ordered In₀.₇₅Al₁.₂₅O₃ [Ia-3d] by HSE06 → theoretical band gap 4.3 eV
Rb₂SrSnTe₄ [I-42m] by r2SCAN → theoretical band gap 1.5 eV